Formula	Functional	Remark	Defect formation energy in the neutral charge state, Mo-rich limit, bulk fcc Pb as the Pb reservoir [eV]	Defect formation energy in the neutral charge state, S-rich limit, bulk fcc Pb as the Pb reservoir [eV]
substitutional defect Pb_Mo in an unsupported 2H-MoS₂ sheet one monolayer thick	rev-vdW-DF2	the same atoms are lower as another defect; a lower bound, as the guest's own compounds aren't counted; not checked against measurements	6.78	4.11